Calculated properties

crystal & space group & method & result \\
\hline
CuS$_2$Sc$_6$Se$_3$ & C2/m & DFT (r2SCAN) & elastic stiffness C44 67.3 GPa; elastic stiffness C55 64.8 GPa; elastic stiffness C66 55.3 GPa; elastic stiffness C15 -16.9 GPa; elastic stiffness C25 18.2 GPa; elastic stiffness C35 -1.5 GPa \\
NiO$_8$V$_3$ & P1 & r²SCAN+U & elastic stiffness C45 0.6 GPa; elastic stiffness C46 0.0 GPa; elastic stiffness C56 -2.6 GPa \\
Hf$_3$N$_6$P & Cmc2$_1$ & DFT (r2SCAN) & elastic stiffness C11 433 GPa; elastic stiffness C12 93.8 GPa; elastic stiffness C13 152 GPa; elastic stiffness C22 367 GPa; elastic stiffness C23 141 GPa; elastic stiffness C33 437 GPa \\
Li$_8$O$_9$Ta$_2$ & P$\bar{1}$ & DFT (r2SCAN) & elastic stiffness C24 2.5 GPa; elastic stiffness C25 2.5 GPa; elastic stiffness C26 -0.9 GPa; elastic stiffness C34 -1.4 GPa; elastic stiffness C35 -0.9 GPa; elastic stiffness C36 -0.5 GPa \\